[a mean-field microkinetic model on optB88-vdW//rev-vdW-DF2 (worse than guessing on published processes)] thermal ALD of Rh on Rh(111) from RhCl3, then HCHO, doses: 10 Pa for 2 s then 100 Pa for 10 s, with 5 s purges (remark: this model missed its lab check; no growth of Rh; that may be false, as this functional puts deposition too far uphill): net Rh atom uptake per ALD cycle at 100 °C = 0.00 atoms/nm²